First-principles data

Calculations on HCO adsorbed on CO-precovered Ir(211) with 9.1 CO per nm² (1.09 nm² surface supercell) with rev-vdW-DF2 yield a shortest bond from adsorbate C to surface Ir of 1.97 Å, a shortest bond from adsorbate O to surface Ir of 2.18 Å, a C-H bond length within the adsorbate of 1.11 Å and a C-O bond length within the adsorbate of 1.26 Å.